F-43m ZnS(110) on Imma Ca3GeO(001) | r²SCAN+rVV10 with HSE06 band edges | valence offset (film less substrate): -2.59 eV | conduction offset (film less substrate): 0.200 eV
P-3m1 Mg3Sb2(10-11) on R-3c Al2O3(0001) | r²SCAN+rVV10 with HSE06 band edges | valence offset (film less substrate): 3.16 eV | conduction offset (film less substrate): -4.52 eV
Ca4P2O (101) [I4/mmm]/BaSnO3 (100) [Pm-3m] heterojunction, lattice match 3 | r²SCAN+rVV10 with HSE06 band edges | valence offset (film less substrate): 2.29 eV | conduction offset (film less substrate): 1.74 eV
LiBr (110) [Fm-3m]/BaSnO3 (100) [Pm-3m] heterojunction, lattice match 2 | r²SCAN+rVV10 with HSE06 band edges | valence offset (film less substrate): 0.713 eV | conduction offset (film less substrate): 4.26 eV
Ca4Sb2O (001) [I4/mmm]/BaTiO3 (100) [P4mm] heterojunction | r²SCAN+rVV10 with HSE06 band edges | valence offset (film less substrate): 3.69 eV | conduction offset (film less substrate): 1.77 eV
Ba2SnO4 (001) [I4/mmm]/CaCrO4 (101) [I41/amd] heterojunction | r²SCAN+rVV10 with HSE06 band edges | valence offset (film less substrate): 1.36 eV | conduction offset (film less substrate): 2.22 eV
RbYS2 (0001) [R-3m]/GeTe (111) [Fm-3m] heterojunction | r²SCAN+rVV10 with HSE06 band edges | valence offset (film less substrate): -0.856 eV | conduction offset (film less substrate): 2.08 eV
AlGaAs2 (100) [P-4m2] [zincblende (110)]/BaMg2Bi2 (10-11) [P-3m1] heterojunction | r²SCAN+rVV10 with HSE06 band edges | valence offset (film less substrate): -0.937 eV | conduction offset (film less substrate): 0.243 eV
MnO (100) [Fm-3m]/CuGaO2 (01-12) [R-3m] heterojunction | r²SCAN+rVV10 with HSE06 band edges | valence offset (film less substrate): -0.587 eV | conduction offset (film less substrate): -0.0178 eV
GaSe (0001) [P-6m2]/Lu2Si2O7 (110) [C2/m] heterojunction | r²SCAN+rVV10 with HSE06 band edges | valence offset (film less substrate): 2.37 eV | conduction offset (film less substrate): -2.58 eV
SiO2 (101) [I-42d]/AlF3 (10-11) [R-3c] heterojunction, lattice match 2 | r²SCAN+rVV10 with HSE06 band edges | valence offset (film less substrate): 2.36 eV | conduction offset (film less substrate): -0.558 eV
GaF3 (11-20) [R-3c]/MgF2 (101) [P42/mnm] heterojunction | r²SCAN+rVV10 with HSE06 band edges | valence offset (film less substrate): -0.884 eV | conduction offset (film less substrate): -2.75 eV